HLE16 run on InGaSSe (Pmn21) finished: hole effective mass m_h* harmonically averaged over directions = 0.658 m₀
r²SCAN+rVV10 run on LiH2OCl (Pmma), substitutional F impurity at the O site (F_O), 1 out of 8 (remark: doubtful: the cell's symmetry or starting geometry may have kept it from a lower structure) finished: substitutional energy = 4.8 eV
HSE06 run on AuCoS2 (P2/c), substitutional Hg impurity at the Au site (Hg_Au), 1 out of 8 finished: substitutional energy = 0.7 eV
r²SCAN run on Cu3AgNb4O12 (P1) finished: ΔE_f = -2.1 eV atom⁻¹